First-principles data

Cu₂CoSnSe₄ (I4̄2m) / DFT (r2SCAN) / me* in the ab plane: 0.62 m₀ / electron effective mass along c: 1.9 m₀
La₂Ag₂O₂TeSe (P4mm) / DFT (r2SCAN) / me* in the ab plane: 0.32 m₀ / electron effective mass along c: 0.35 m₀
Tl₂MnZr₂S₆ (C2/m) / r2SCAN+rVV10 / me*[100]: 0.53 m₀ / electron effective mass me* along the b direction: 1.8 m₀ / effective mass of electrons along the ab-plane normal: 2.3 m₀
Ce₃PuO₄Cl₄ (P4mm) / r2SCAN+U / me* in the ab plane: 3.5 m₀
Rb3Ce2TmS6 (C2/m) / r2SCAN+rVV10 / electron mass 11° off the ab-plane normal: 0.87 m₀ / electron effective mass me* along the b direction: 0.95 m₀ / effective mass mn* for electrons 11° away from the a axis: 0.97 m₀
GaP3O9 (P21/c) / DFT (r2SCAN) / electron effective mass at 18° from [101̄]: 0.53 m₀ / electron effective mass along [101]: 0.56 m₀ / electron effective mass me* along the b direction: 0.59 m₀
rosiaite-type SrSb₂O₆ / DFT (r2SCAN) / me* in the ab plane: 0.38 m₀ / electron effective mass along c: 0.57 m₀
CsPd(SO4)2 (P-1) / DFT (r2SCAN) / effective mass mn* for electrons 4° away from the a axis: 2.0 m₀ / electron effective mass at 29° from [11̄1̄]: 17 m₀ / electron effective mass at 10° from [011̄]: 30 m₀
CsCmNb₂O₇ (Pmc2₁) / DFT (r2SCAN) / electron effective mass along c: 0.61 m₀ / electron effective mass me* along the b direction: 0.79 m₀
Cs₂BiInBr₆ (P2₁/c) / r2SCAN+rVV10 / electron mass in a direction 12° away from the perpendicular to the b–c plane: 0.37 m₀ / me* at 12° from c: 0.42 m₀ / electron effective mass me* along the b direction: 0.53 m₀
Li2BeI4 (I-42m) / r2SCAN+rVV10 / me* in the ab plane: 0.52 m₀ / electron effective mass along c: 0.57 m₀
YCd₃P₃ (P6₃/mmc) / DFT (r2SCAN) / me* in the ab plane: 0.48 m₀ / electron effective mass along c: 2.9 m₀